First-principles data

WC gives Ta4N3 (I4/mmm) (+2.4% uniaxial strain along [001]) a density of states within about 0.2 eV of the Fermi level of 0.303 states/eV per atom. DFT (PBEsol) gives LiNaH4O2BrI (Pm) an energy of formation of -1.28 eV per atom.